Crystal & System & Theory & Remark & Result \\
\hline
Al vacancy near the interface of pseudomorphic Al$_{0.25}$Ga$_{0.75}$N on GaN(0001) & 3.5 Å into the Al0.25Ga0.75N from interface 2, the N face, (000-1), of GaN against Al0.25Ga0.75N, at a site bonded to 4 N & HSE06 hybrid DFT & one site in one model; the defect moves or rebonds away from this site; this method missed its lab check & E$_T$,vert(+4→+3) − E$_V$(GaN) 0.72 eV; Franck-Condon relaxation energy in charge state +3 after the vertical transition from +4 0.70 eV; configuration coordinate displacement ΔQ for the +4/+3 transition 2.1 amu^½ Å \\
Ga-vacancy defect near the interface of a pseudomorphically strained Al$_{0.5}$Ga$_{0.5}$N epilayer on GaN(0001) & 3.5 Å into the Al0.5Ga0.5N from interface 2, the N face, (000-1), of GaN against Al0.5Ga0.5N, at a site bonded to 4 N & HSE06 hybrid DFT & one site in one model; this method missed its lab check & E$_T$,vert(0→-1) − E$_V$(GaN) 1.90 eV; Franck-Condon relaxation energy in charge state -1 after the vertical transition from 0 0.66 eV; E$_T$,vert(-1→0) − E$_V$(GaN) 0.65 eV; Franck-Condon relaxation energy in charge state 0 after the vertical transition from -1 0.58 eV; configuration coordinate displacement ΔQ for the 0/-1 transition 1.8 amu^½ Å \\